{"formula": "Mn3SiN", "sg": "I4/mcm, no. 140", "xc": "DFT-r2SCAN", "shear modulus [GPa]": 78, "Young's modulus [GPa]": 188}
{"formula": "Mg-Ag-Sn compound MgAg6Sn", "sg": "Pmm2, no. 25", "xc": "DFT-r2SCAN", "shear modulus [GPa]": 20, "Young's modulus [GPa]": 56}
{"formula": "Mg3ZnO4", "sg": "Cm", "xc": "r2SCAN+rVV10", "shear modulus [GPa]": 46, "Young's modulus [GPa]": 124}
{"formula": "kutnohorite CaMn(CO3)2", "xc": "r2SCAN+U", "shear modulus [GPa]": 39, "Young's modulus [GPa]": 103}
{"formula": "Ga4Sb2O9", "sg": "Pbam, no. 55", "xc": "DFT-r2SCAN", "shear modulus [GPa]": 59, "Young's modulus [GPa]": 150}
{"formula": "calcium copper oxide (Ca4Cu2O7)", "sg": "P2_1/c, no. 14", "xc": "r2SCAN+U", "shear modulus [GPa]": 60, "Young's modulus [GPa]": 153}
{"formula": "Ag10Si4O13", "sg": "P-1, no. 2", "xc": "r2SCAN+D4", "shear modulus [GPa]": 16, "Young's modulus [GPa]": 45}
{"formula": "lanthanum zirconium nitride (La5Zr3N8)", "sg": "R-3m, no. 166", "xc": "DFT-r2SCAN", "shear modulus [GPa]": 100, "Young's modulus [GPa]": 252}
{"formula": "DyIr6B4", "sg": "P6/mmm", "xc": "DFT-r2SCAN", "shear modulus [GPa]": 131.1, "Young's modulus [GPa]": 336}
{"formula": "Nb3Te4", "sg": "P63/m", "xc": "r2SCAN+rVV10", "shear modulus [GPa]": 41, "Young's modulus [GPa]": 102}
{"formula": "Y5Se4S", "sg": "I4/mmm, no. 139", "xc": "r2SCAN+rVV10", "shear modulus [GPa]": 36, "Young's modulus [GPa]": 95}
{"formula": "CoGeS", "sg": "P21/c", "xc": "DFT-r2SCAN", "shear modulus [GPa]": 103, "Young's modulus [GPa]": 247}